compound & symmetry & theory & result & experiment \\
\hline
K5AgP2 & P63/mmc & r²SCAN+rVV10 shifted to the HSE06 gap & n_o(589 nm) 2.64; refractive index at 589 nm for light polarized along c 3.71 & - \\
In₂PuO₆ & P4₂/mnm & r²SCAN shifted to the HSE06 gap & n_o(589 nm) 2.26; refractive index at 589 nm for light polarized along c 2.48 & - \\
MgRhF₆ & C2/m & r²SCAN+rVV10 shifted to the HSE06 gap & RI (λ = 589 nm, close to the ac-plane normal) 1.66; refractive index at 589 nm in a direction 42° from the a axis 2.28; principal refractive index at 589 nm (axis inclined 28° to c) 2.57 & - \\
PbCu2F6 & C2/m & r²SCAN shifted to the HSE06 gap & refractive index at 589 nm in a direction 25° from the a axis 1.57; principal refractive index at 589 nm (axis inclined 29° to c) 1.62; refractive index for 589 nm light polarised parallel to the b-axis 1.64 & - \\
Ba₂Y(CO₃)₂F₃ & Pbcn & r²SCAN shifted to the HSE06 gap & refractive index n along [100] at λ = 589 nm 1.67; refractive index for 589 nm light polarised parallel to the b-axis 1.63; refractive index at 589 nm for light polarized along c 1.68 & - \\
Rb2CeO3 & C2/m & r²SCAN shifted to the HSE06 gap & RI (λ = 589 nm, ⊥ ab plane) 1.86; refractive index for 589 nm light polarised parallel to the b-axis 1.97; refractive index n along [100] at λ = 589 nm 1.97 & - \\
palladium(IV) fluoride (PdF₄) & P2/c & r²SCAN+rVV10 shifted to the HSE06 gap & refractive index at 589 nm in a direction 23° from the a axis 1.83; refractive index for 589 nm light polarised parallel to the b-axis 1.92; principal refractive index at 589 nm (axis inclined 21° to c) 2.03 & - \\
Sr₅Te₄Se & I4/mmm & r²SCAN shifted to the HSE06 gap + spin-orbit coupling & n_o(589 nm) 2.47; refractive index at 589 nm for light polarized along c 2.46 & - \\
RaCaCl₄ & P2/c & r²SCAN+rVV10 shifted to the HSE06 gap & principal refractive index at 589 nm (axis inclined 31° to c) 1.70; refractive index for 589 nm light polarised parallel to the b-axis 1.71; refractive index at 589 nm in a direction 40° from the a axis 1.72 & - \\
K₃PuSb₂Te₆ & C2/m & r²SCAN+rVV10 shifted to the HSE06 gap & RI (λ = 589 nm, ⊥ ab plane) 2.95; refractive index n along [100] at λ = 589 nm 3.59; refractive index for 589 nm light polarised parallel to the b-axis 3.65 & - \\
niobium oxide phosphate (NbO(PO₄)) & Pnma & r²SCAN shifted to the HSE06 gap & refractive index n along [100] at λ = 589 nm 2.04; refractive index for 589 nm light polarised parallel to the b-axis 1.88; refractive index at 589 nm for light polarized along c 1.88 & - \\
K₂Ca₂BiP & P4mm & r²SCAN shifted to the HSE06 gap + spin-orbit coupling & n_o(589 nm) 3.02; refractive index at 589 nm for light polarized along c 3.14 & - \\
C₂H₆O₆S₂Zn & Cc & r²SCAN+rVV10 shifted to the HSE06 gap & refractive index at 589 nm in a direction 3° from the a axis 1.69; refractive index for 589 nm light polarised parallel to the b-axis 1.71; principal refractive index at 589 nm (axis nearly normal to the ab plane) 1.73 & - \\
BaCo(SeO₄)₂ & R3̄ & r²SCAN+U shifted to the HSE06 gap & n_o(589 nm) 1.87; refractive index at 589 nm for light polarized along c 1.81 & - \\
RbKSiTeS₂ & C2/m & r²SCAN+rVV10 shifted to the HSE06 gap & refractive index for 589 nm light polarised parallel to the b-axis 1.95; principal refractive index at 589 nm (axis inclined 23° to c) 2.06; refractive index at 589 nm in a direction 15° from the a axis 2.19 & - \\
CsTlCl₂ & R3̄m & r²SCAN+rVV10 shifted to the HSE06 gap & n_o(589 nm) 1.84; refractive index at 589 nm for light polarized along c 1.83 & - \\
TaAsO4 & C2/m & r²SCAN+rVV10 shifted to the HSE06 gap & principal refractive index at 589 nm (axis nearly normal to the ab plane) 1.99; refractive index for 589 nm light polarised parallel to the b-axis 2.05; refractive index at 589 nm in a direction 3° from the a axis 2.20 & - \\
SrCaPb₂Cl₈ & P2/m & r²SCAN+rVV10 shifted to the HSE06 gap & principal refractive index at 589 nm (axis inclined 29° to c) 1.85; refractive index at 589 nm in a direction 29° from the a axis 1.88; refractive index for 589 nm light polarised parallel to the b-axis 1.91 & - \\
selenious anhydride (SeO₂) & P2₁2₁2₁ & r²SCAN+rVV10 shifted to the HSE06 gap & refractive index n along [100] at λ = 589 nm 2.09; refractive index for 589 nm light polarised parallel to the b-axis 1.94; refractive index at 589 nm for light polarized along c 2.22 & SeO2 (P42/mbc): refractive index = 1.76 (at 589 nm, in the basal plane), refractive index = 1.76 (at 589 nm) \\
Nb2Pt3S8 & Pbam & r²SCAN shifted to the HSE06 gap & refractive index n along [100] at λ = 589 nm 3.37; refractive index for 589 nm light polarised parallel to the b-axis 3.50; refractive index at 589 nm for light polarized along c 3.27 & - \\
CsCdScSe₃ & P2₁/m & r²SCAN+rVV10 shifted to the HSE06 gap & refractive index at 589 nm in a direction 29° from the a axis 2.39; refractive index for 589 nm light polarised parallel to the b-axis 2.59; principal refractive index at 589 nm (axis inclined 51° to c) 2.68 & - \\
CH₃NH₃SnCl₃ & Pm & r²SCAN+rVV10 shifted to the HSE06 gap & principal refractive index at 589 nm (axis inclined 32° to c) 1.97; refractive index at 589 nm in a direction 23° from the a axis 2.08; refractive index for 589 nm light polarised parallel to the b-axis 2.20 & - \\
TlHgAuS2 & P2/c & r²SCAN+rVV10 shifted to the HSE06 gap & refractive index for 589 nm light polarised parallel to the b-axis 3.27; refractive index at 589 nm in a direction 48° from the a axis 3.47; principal refractive index at 589 nm (axis inclined 32° to c) 4.04 & - \\
C16H16Se2 & P21/c & r²SCAN+rVV10 shifted to the HSE06 gap & refractive index for 589 nm light polarised parallel to the b-axis 1.85; refractive index at 589 nm in a direction 35° from the a axis 1.99; principal refractive index at 589 nm (axis inclined 28° to c) 2.05 & - \\
strontium titanium trioxide (SrTiO₃) & R3̄ & r²SCAN shifted to the HSE06 gap & n_o(589 nm) 2.10; refractive index at 589 nm for light polarized along c 2.01 & SrTiO3 (Pm-3m): refractive index = 2.409 (single crystal, at 589 nm, Verneuil boule), refractive index = 2.41 (visible light) \\
Na2C2 & I41/acd & r²SCAN shifted to the HSE06 gap & n_o(589 nm) 1.69; refractive index at 589 nm for light polarized along c 1.58 & - \\
C₄H₇NO₆ & P2₁/c & r²SCAN+rVV10 shifted to the HSE06 gap & principal refractive index at 589 nm (axis inclined 5° to c) 1.46; refractive index for 589 nm light polarised parallel to the b-axis 1.63; refractive index at 589 nm nearly normal to the bc plane 1.70 & - \\
C16H12N4O2S & P-1 & r²SCAN+rVV10 shifted to the HSE06 gap & n(589 nm) at 25° from the b axis 0.00; refractive index at 589 nm in a direction 20° from the a axis 1.51; principal refractive index at 589 nm (axis nearly normal to the ab plane) 2.18 & - \\
C₂H₆O₂N₄ & P2₁/c & r²SCAN+rVV10 shifted to the HSE06 gap & refractive index at 589 nm in a direction 18° from the a axis 1.56; refractive index for 589 nm light polarised parallel to the b-axis 1.81; principal refractive index at 589 nm (axis inclined 11° to c) 1.94 & - \\
LiTl₂SrBr₅ & Cmc2₁ & r²SCAN shifted to the HSE06 gap + spin-orbit coupling & refractive index n along [100] at λ = 589 nm 2.14; refractive index for 589 nm light polarised parallel to the b-axis 2.08; refractive index at 589 nm for light polarized along c 2.06 & - \\
KMn₂VCl₈ & C2/m & r²SCAN+U+rVV10 shifted to the HSE06 gap & principal refractive index at 589 nm (axis inclined 38° to c) 1.83; n(589 nm) at 39° from the b axis 1.87; refractive index at 589 nm in a direction 28° from the a axis 1.89 & - \\
Ca₂MgI₆ & P3̄1m & r²SCAN shifted to the HSE06 gap + spin-orbit coupling & n_o(589 nm) 2.05; refractive index at 589 nm for light polarized along c 2.01 & - \\